Calculated properties

ScF3(100) at its fivefold site, ligand transfer F* + AlCl(CH3)2 → CH3* + AlFCl(CH3), which hands CH3 to a top Sc atom (originally bonded to 5 F; already with 1 CH3 in place of as many F), 1.62 nm² cell
functional: r2SCAN+rVV10
remark: this method missed its lab check on barriers; a higher saddle may lie on the way; a lower path may exist; other bonds change too
activation energy Ea, referenced to the adsorbed state: 2.12 eV
ETS relative to the separated reactants: -0.26 eV
backward barrier from the adsorbed product state: 0.23 eV

β-Si3N4(0001) with 6.0 NH2 and 6.0 NH per nm², etch step (*N)2(*NH)SiF + HF(g) + H2O(g) → (*N)(*NH)SiF2 + *NH + H2O(g) (HF breaking the Si-N back bond (to *N), with H2O as the proton's relay), 1.50 nm² cell
functional: RPBE//r2SCAN+rVV10
remark: r2SCAN+rVV10 missed its lab check on barriers; a barrierless path may exist; a higher saddle may lie on the way; the saddle covers only a later part of the step
activation energy Ea, referenced to the adsorbed state: 1.37 eV
ETS relative to the separated reactants: 0.78 eV

hydroxylated α-cristobalite SiO₂(101) (single silanols, 4.9 OH/nm²), reaction Si-O-H* + InMe3 → Si-O-InMe2* + CH4 (next cycle's ligand exchange; following O-H* + SiCl4 → O-SiCl3* + HCl and then O-SiCl3* + H2O → O-SiCl2(OH)* + HCl and then O-SiCl2(OH)* + H2O → O-SiCl(OH)2* + HCl and then O-SiCl(OH)2* + H2O → O-Si(OH)3* + HCl; the grafted Si is bonded to one O of the surface), 1.63 nm² supercell
functional: rev-vdW-DF2//r2SCAN+rVV10
remark: r2SCAN+rVV10 missed its lab check on barriers
forward barrier from the adsorbed state: 0.59 eV
energy of the transition state with respect to the infinitely separated reactants: -0.16 eV
backward activation energy from the adsorbed product complex: 1.44 eV
overall Ea (max. rise from any state to a later state, incl. desorption): 0.59 eV

Ge(111), with one H on each top Ge atom, etch step (*Ge)SiH2(OH) + HF(g) + H2O(g) → *GeH + H2O(g) + SiH2F(OH)(g) (HF breaking the last Si-Ge back bond, with H2O as the proton's relay), 1.25 nm² cell
functional: RPBE//r2SCAN+rVV10
remark: r2SCAN+rVV10 missed its lab check on barriers
forward barrier from the adsorbed state: 1.14 eV
ETS (relative to separated reactants): 0.65 eV
backward barrier from the surface-bound products: 1.73 eV

pristine Pt(111) surface, reaction SiCl4 → SiCl3* + Cl* (dissociative adsorption), 1.07 nm² surface cell
functional: RPBE//r2SCAN+rVV10
remark: r2SCAN+rVV10 missed its lab check on barriers; its electronic state is in doubt
Ea (relative to the adsorbed state): -0.01 eV
TS energy vs. separated reactants: 1.20 eV
activation energy for the back reaction: 0.88 eV
Ea,overall (largest energy increase from any state to a later one): 1.21 eV

otherwise clean AlN(112̄0), reaction NH3(g) + C2H5* → NH2* + C2H6(g) (exchange with a surface group; the molecule's H atom bonds to the surface group's C atom, and the rest of the molecule stays on the surface) at a surface Al atom, H on an adjacent N atom, 1.07 nm² surface cell
functional: r2SCAN+rVV10
remark: not checked against measurements
forward barrier from the adsorbed state: 1.35 eV
energy of the transition state with respect to the infinitely separated reactants: -0.43 eV

dimerized Si₀.₅Ge₀.₅(100)-(2×1) with all dimer atoms singly capped by chlorine, etch step H(g) → H (on the site's neighbour Si), with none of the surface's bonds parted (the first reaction of H• near the Si-Si back bond of (*Si)2SiCl2; once the site has reacted with 1 Cl2), near the site: one Si that starts bonded to Si at 2.33, Si at 2.35, Si at 2.35 and Ge at 2.41 Å, 1.22 nm² cell
functional: HSE06-D3(BJ)//r2SCAN+rVV10
remark: this method missed its lab check on barriers; another bond may react more easily; includes the strain of a crowded layer; one random arrangement of the alloy; semilocal DFT tends to lower or remove radicals' barriers; the saddle may be that of another motion
forward barrier from the adsorbed state: 0.14 eV
ETS (relative to separated reactants): 0.11 eV
energy barrier for the reverse reaction: 0.78 eV
overall activation barrier ΔE‡ (largest uphill difference between any state and a subsequent one): 0.14 eV

clean GaAs(111)A-2×2, reaction AsH3(g) → AsH2* + H* (dissociative adsorption; AsH2 goes to the Ga atom and H to the As atom) at two bonded surface atoms (bare Ga and bare As), 1.66 nm² cell
functional: HSE06-D3(BJ)//r2SCAN+rVV10
remark: r2SCAN+rVV10 missed its lab check on barriers
Ea (relative to the adsorbed state): 1.09 eV
TS energy vs. separated reactants: 0.54 eV
activation energy for the back reaction: 1.17 eV
Ea,overall (largest energy increase from any state to a later one): 1.09 eV

adsorbate-free InP(110), reaction In(CH3)3(g) → In(CH3)2* + CH3* (dissociative adsorption; In(CH3)2 goes to the P atom and CH3 to the In atom) at two bonded surface atoms (bare In and bare P), 1.47 nm² supercell
functional: HSE06-D3(BJ)//r2SCAN+rVV10
remark: r2SCAN+rVV10 missed its lab check on barriers; a barrierless path may exist; a lower path may exist; other bonds change too
barrier height relative to the starting point of the path: 0.53 eV
energy of the transition state with respect to the infinitely separated reactants: -1.04 eV
backward energy barrier: 0.65 eV

hydroxylated α-Al₂O₃ (0001) with a bridging OH density of 15.3 nm⁻², reaction O-H* + YCp3 → O-Y(C5H5)2* + CpH (first ligand exchange), 1.37 nm² supercell
functional: rev-vdW-DF2//r2SCAN+rVV10
remark: r2SCAN+rVV10 missed its lab check on barriers
forward barrier from the adsorbed state: 0.98 eV
energy of the transition state with respect to the infinitely separated reactants: 0.14 eV
backward activation energy from the adsorbed product complex: 1.15 eV
overall Ea (max. rise from any state to a later state, incl. desorption): 0.98 eV

LiF(100) surface, ligand transfer F* + Ga(NMe2)3 → NMe2* + GaF(NMe2)2, which hands NMe2 to a top Li atom (originally bonded to 5 F), 1.18 nm² surface cell
functional: HSE06-D3(BJ)//r2SCAN+rVV10
remark: r2SCAN+rVV10 missed its lab check on barriers; a lower path may exist; no saddle was found; the product has a lower form
activation energy Ea, referenced to the adsorbed state: 4.38 eV

Si(100)-(2×1):Cl with one Cl on each dimer atom, etch step (*Si)SiCl3 + Br(g) → *Si• + SiBrCl3(g) (Br• breaking the last Si-Si back bond; once the site has reacted with 2 Cl2), 1.18 nm² surface cell
functional: rev-vdW-DF2//r2SCAN+rVV10
remark: r2SCAN+rVV10 missed its lab check on barriers; a lower path may exist; includes the strain of a crowded layer; semilocal DFT tends to lower or remove radicals' barriers
activation energy Ea, referenced to the adsorbed state: 0.46 eV

a-HfO₂ with 6.7 F/nm², etch step *HfF4 + HF(g) → *HfF4-F + H (on 1 O), where F is shared with Hf (HF splitting its H-F bond), seven-coordinate hafnium site, initial bond distances 1.96, 2.03, 2.03 Å to oxygen and 2.16, 2.18, 2.25, 2.43 Å to fluorine, 1.19 nm² cell
functional: ωB97M-V//r2SCAN+rVV10
remark: not checked against measurements; a barrierless path may exist; a higher saddle may lie on the way; one patch of a glass that a learned potential made; one site of one small amorphous model; the saddle covers only a later part of the step; the surface is metastable, as it has a lower form
activation energy Ea, referenced to the adsorbed state: 0.26 eV
ETS relative to the separated reactants: -0.77 eV

diamond(111):H at one monolayer, one H bonded to each outermost C atom, etch step (*C)3CH + HF(g) → (*C)3CF + H2(g) (HF replacing H), 0.88 nm² surface cell
functional: RPBE//r2SCAN+rVV10
remark: r2SCAN+rVV10 missed its lab check on barriers
forward barrier from the adsorbed state: 3.40 eV
ETS (relative to separated reactants): 3.44 eV
backward barrier from the surface-bound products: 2.57 eV
overall Ea (max. rise from any state to a later one, incl. desorption): 3.44 eV

GeSe in the amorphous state, reaction Ge-Ge + H2 → Ge-H + H-Ge of one molecule with one Ge-Ge bond, at the bond giving the lowest saddle point located
functional: r2SCAN on r2SCAN+rVV10 geometries
remark: barely checked against measurements; a learned potential made the glass; probably about 0.2 eV too low, to judge by coupled cluster on molecules
Ea (from the molecule's lowest state next to the bond): 0.41 eV

bare Cu2O(111), reaction AlMe3 → AlMe2* + Me* (dissociative adsorption), 1.24 nm² cell
functional: rev-vdW-DF2//r2SCAN+rVV10
remark: r2SCAN+rVV10 missed its lab check on barriers; the reference surface relaxed to a lower form; the saddle covers only part of the step
forward barrier from the adsorbed state: 0.28 eV
energy of the transition state with respect to the infinitely separated reactants: -1.84 eV
backward energy barrier: 0.72 eV